monoclinic ZrSn(PO<sub>4</sub>)<sub>2</sub> (C2/m, no. 12) by r²SCAN -> electron density of states mass 3.5 m_e, effective density of conduction states at 300 K 1.7e+20 per cm³, distance to the next conduction band 0.30 eV, hole mass 1.7 m_e, hole density of states mass 2.7 m_e, effective density of valence states at 300 K 1.1e+20 per cm³
monoclinic C<sub>12</sub>H<sub>14</sub>BiBr<sub>5</sub>N<sub>2</sub> (P2<sub>1</sub>, no. 4) by r2SCAN+rVV10 -> electron density of states mass 4.9 m_e, effective density of conduction states at 300 K 2.7e+20 per cm³, distance to the next conduction band 0.00 eV, hole mass 1.2 m_e, hole density of states mass 2.1 m_e, effective density of valence states at 300 K 7.8e+19 per cm³